## HfTaNb2 in #225
DFT-r2SCAN results
states at the Fermi level: 1.67 per eV per atom

## NiAu6Zn3 in #11
DFT-r2SCAN results
field gradient Vzz (Ni): 1.00 ×10²¹ V/m²
field gradient's asymmetry (Ni): 0.93
quadrupole coupling size (Ni): 3.94 MHz
highest NQR line (Ni): 2.23 MHz

## Au5In in #12
DFT-r2SCAN results
elastic constant (C11): 150 GPa
elastic constant (C12): 131 GPa
elastic constant (C13): 125 GPa
elastic constant (C22): 152 GPa
elastic constant (C23): 132 GPa
elastic constant (C33): 152 GPa

## YCoIn4 in Cmcm
DFT-r2SCAN results
formation energy: -0.28 eV per atom

## GdFeSb3 in #57
DFT-r2SCAN results
states at the Fermi level per eV per atom of its element (Gd 5d): 0.20
states at the Fermi level per eV per atom of its element (Gd 4f): 0.039
states at the Fermi level per eV per atom of its element (Fe 3d): 0.73
states at the Fermi level per eV per atom of its element (Sb 5s): 0.028
states at the Fermi level per eV per atom of its element (Sb 5p): 0.23

## MgNb4VO12 in P1
r2SCAN+U results
elastic constant (C11): 199 GPa
elastic constant (C12): 65.7 GPa
elastic constant (C13): 74.4 GPa
elastic constant (C22): 188 GPa
elastic constant (C23): 98.7 GPa
elastic constant (C33): 169 GPa

## KTlBr4 in Pnna
r2SCAN+rVV10 results
elastic constant (C11): 25.9 GPa
elastic constant (C12): 9.8 GPa
elastic constant (C13): 10.1 GPa
elastic constant (C22): 20.3 GPa
elastic constant (C23): 9.0 GPa
elastic constant (C33): 23.5 GPa

## AgAlCr4S8 in #216
DFT-r2SCAN results
bulk over shear modulus: 2.45
longitudinal sound speed: 6.06 km/s
transverse sound speed: 3.12 km/s
mean sound speed: 3.49 km/s
Debye temperature: 394 K
minimum lattice thermal conductivity: 0.98 W/(m K)

## TiMnRhSi in #216
DFT-r2SCAN results
electron density of states mass: 2.1 m_e
effective density of conduction states at 300 K: 7.7e+19 per cm³
distance to the next conduction band: 0.00 eV
hole mass: 0.51 m_e
hole density of states mass: 0.99 m_e
effective density of valence states at 300 K: 2.5e+19 per cm³

## Sr3Ca4Sn3N2 in #65
DFT-r2SCAN results
sunlight absorbed by an opaque piece: 62 %
daylight through a 10 nm film: 36 %
width of hyperbolic range: 0.00 eV
mean interband ε2 from 800 to 2500 nm: 6.7

## Y3Bi5O12 in #217
DFT-r2SCAN results
electron density of states mass: 6.8 m_e
effective density of conduction states at 300 K: 4.4e+20 per cm³
distance to the next conduction band: 0.06 eV
hole mass: 3.8 m_e
hole density of states mass: 7.6 m_e
effective density of valence states at 300 K: 5.2e+20 per cm³

## PtRhSbO6 in P-31c
DFT-r2SCAN results
energy above hull: 89 meV/atom
cohesive energy: 4.40 eV/atom
density: 8.71 g/cm³
formation energy with spin-orbit coupling: -0.996 eV/atom

## C26H32N10NiS2 in #2
r2SCAN+rVV10 results
electrons per atom (filled shells, Ni 3d): 8.3
band centre from the valence band top (filled shells, Ni 3d): -1.50 eV
electrons per atom (filled shells, C 2p): 2.8
band centre from the valence band top (filled shells, C 2p): -5.40 eV
electrons per atom (filled shells, N 2p): 3.4
band centre from the valence band top (filled shells, N 2p): -5.03 eV

## Sc5Tc2O12 in #12
DFT-r2SCAN results
calculated band gap: 0.24 eV

## Sr2YGaS5 in Cmc21
DFT-r2SCAN results
distance to the next valence band: 0.00 eV

## KMnF4 in P21/c
r2SCAN+U results
field gradient Vzz (K): 1.55 ×10²¹ V/m²
field gradient's asymmetry (K): 0.65
quadrupole coupling size (K): 2.27 MHz
highest NQR line (K): 1.21 MHz

## K4Rh3IrSe8 in #166
DFT-r2SCAN results
energy above hull: 2 meV/atom
cohesive energy: 3.79 eV/atom
density: 5.85 g/cm³
formation energy with spin-orbit coupling: -0.843 eV/atom

## Ba3Pt2Ag4 in #12
DFT-r2SCAN results
absorption of a small sphere in water (400 to 700 nm): 20 μm²/μm³
absorption of a small sphere in water (700 to 1350 nm): 7.2 μm²/μm³

## CrAl3 in #59
DFT-r2SCAN results
formation energy: -0.18 eV per atom
expt.: CrAl3 (phase not stated): formation enthalpy = -12 kcal/mol (298 K)

## Y4Ru2CuZn in #166
DFT-r2SCAN results
wavelength (dip in reflectance): 390 nm
reflectance (dip in reflectance): 38 %

## ScZrPt2Zn2 in #164
DFT-r2SCAN results
states at the Fermi level: 0.51 per eV per atom

## CuZn2 in #12
DFT-r2SCAN results
interband ε2 (3 eV): 20
interband ε2 (5 eV): 4.2

## ScHfCoSi2 in C2/m
DFT-r2SCAN results
mean Bader basin volume (Sc): 10.3 Å³
mean Bader basin volume (Hf): 15.7 Å³
mean Bader basin volume (Co): 14.7 Å³
mean Bader basin volume (Si): 18.6 Å³

## Co3FeN4 in #121
DFT-r2SCAN results
interband ε2 (3 eV): 14
interband ε2 (5 eV): 3.8